Calculated properties

When HfNb3PdIn [P1] is calculated with PET-OMat-S (machine-learned potential), the elastic Debye temperature θD is 259.3 K.
When Sr2GaBiO6 [#12] is calculated with PBEsol, the elastic Debye temperature θD is 369.8 K.
When Nb2ReZn [P4/mmm] is calculated with BLYP, the elastic Debye temperature θD is 268.8 K.
When SrCaNCl [#164] is calculated with SG4, the elastic Debye temperature θD is 372.1 K.
We ran PBEsol on MgScPt [#107] and found that its elastic Debye temperature θD is 271.2 K.
We ran PBEsol on Na8Se3O [#221] and found that its elastic Debye temperature θD is 264.1 K.
When ordered Ba0.8Sr0.2Te [#139] is calculated with PBEsol, the elastic Debye temperature θD is 180.9 K.
When Fr2PI4Br [#107] is calculated with PBE0, the elastic Debye temperature θD is 81.19 K.
When PbFe2S4 [#87] is calculated with PBEsol, the elastic Debye temperature θD is 182.1 K.
We ran PBEsol on NiAg2Cu3 [P2/m] and found that its elastic Debye temperature θD is 309.9 K.
We ran SevenNet-l3i5+D3(BJ) (machine-learned potential) on Tl4H4Te3Se [P1] and found that its elastic Debye temperature θD is 95.06 K.
When ordered Mg0.6Zn0.4S0.2Te0.8 [#8] is calculated with PBEsol, the elastic Debye temperature θD is 213.6 K.